{"formula": "cleavage of the Si–N bond of the silicon nitride cluster model Si(NH₂)₂(OH)-NHSiH₃ by H₂SO₄ in aqueous solution", "case": "3 further explicit waters, etchant at 1 mol/L, its parts already together, associative path", "xc": "r2SCAN-D4/SMD//B3LYP-D4", "remark": "this method missed its lab check; probably overstates the barrier, as another protonated group would leave first; ωB97M-V's Si-N barriers are far below those from measured etch rates", "largest free energy barrier at 25 °C measured from the reactants or any preceding minimum [kJ/mol]": 40.7, "log10 of the pseudo-first-order Eyring rate constant per bond in s⁻¹ at 25 °C and 1 mol/L preassociated etchant": 5.7}